{"formula": "monoclinic hafnium dioxide", "sg": "No. 14", "case": "hafnium-site vanadium, -1 charge state, S = 1, near-C1 symmetry", "xc": "DD-PBE0 on HSE06 geometries", "net spin on all the Hf atoms [electrons]": 0.02, "net spin on all the O atoms [electrons]": 0.09, "net spin on all the V atoms [electrons]": 1.89}
{"formula": "HZO", "sg": "No. 7", "case": "Mn_{Hf} defect, polar orthorhombic phase, Hf/Zr in alternating (001) planes, q = -1, S = 2, approx. C1 symmetry", "xc": "DD-PBE0 on HSE06 geometries", "net spin on all the Hf atoms [electrons]": 0.01, "net spin on all the Mn atoms [electrons]": 3.84, "net spin on all the O atoms [electrons]": 0.13, "net spin on all the Zr atoms [electrons]": 0.02}